First-principles data

When Mg substituting for In (site 1 of 2) in Ca2In3 in Fdd2 (1 in 18) is calculated with DFT (PBEsol), the ΔE<sub>sub</sub> is 0.6 eV. When a Zr substitutional on Ba (site 1 of 2) in Ba<sub>2</sub>PtCu in R3m (on 1 of 14 sublattice sites) is calculated with MACE-MPA-0 (machine-learned potential), the ΔE<sub>sub</sub> is 1.1 eV. We ran r2SCAN meta-GGA on H substituting for O (4-fold site) in fergusonite YNbO4 in C2/c (1 in 16) and found that its ΔE<sub>sub</sub> is 5.5 eV. We ran PET-MAD-S 1.6 (machine-learned potential) on a Mo substitutional on Si in β-WSi<sub>2</sub> (on 1 of 18 sublattice sites) and found that its ΔE<sub>sub</sub> is 2.0 eV. We ran PET-OMat-S (machine-learned potential) on a Ti substitutional on Y (14-fold site) in MgY<sub>4</sub>Rh<sub>5</sub> in P4/mmm (on 1 of 16 sublattice sites) and found that its ΔE<sub>sub</sub> is 0.4 eV. When Sb substituting for Te (site 2 of 2) in BaSrTe2 in R3m (1 in 14) is calculated with DFT (PBEsol), the ΔE<sub>sub</sub> is 2.5 eV. We ran SG4 on a Pd substitutional on Rh in Rh<sub>2</sub>CuSi in Fm-3m (on 1 of 16 sublattice sites) (remark: doubtful: it includes the strain energy of another functional's geometry) and found that its ΔE<sub>sub</sub> is 0.1 eV. We ran r2SCAN+rVV10 on Mn substituting for In in TlSe-type InGaTe2 in I4/mcm (1 in 8) (remark: doubtful: the cell's symmetry or starting geometry may have kept it from a lower structure) and found that its ΔE<sub>sub</sub> is 1.2 eV.